First-principles data

TmCd2 (P6/mmm) | phonons alone in r2SCAN, at 300 K | electronic mean free path ℓ at T = 300 K calculated with r²SCAN 5.5 nm
SrNiPdBi2 (P2_1/m, no. 11) | phonons alone in r2SCAN, at 300 K | electronic mean free path ℓ at T = 300 K calculated with r²SCAN 6.8 nm